First-principles data

Formula & Symmetry & Method & Sulfurization energy using H$_2$S [eV per H₂S] \\
\hline
SrGeTeO$_6$ & P312 & DFT (r2SCAN) & -2.82 \\
ilmenite-type MgTiO$_3$ & - & hybrid DFT (HSE06) & 0.37 \\